Calculated properties

InGaZnO4, recoiling O atom, layered, Ga/Zn-ordered structure, axes b < a < c, bonded to 1 Ga and 3 In, 182-atom cell at 0 K, kicked about 3° off [001], 56° from pointing at a bonded neighbour, on a line that passes 1.7 Å from the O atom 4.5 Å ahead, one trajectory after a recoil of 15.7 eV / r2SCAN molecular dynamics (remark: may be off, as a trajectory didn't conserve energy well) / closest In-In approach in the cell 3.06 Å / closest In-O approach in the cell 1.80 Å / closest In-Zn approach in the cell 3.13 Å / closest O-O approach in the cell 2.05 Å / closest O-Zn approach in the cell 1.73 Å / closest Zn-Zn approach in the cell 2.83 Å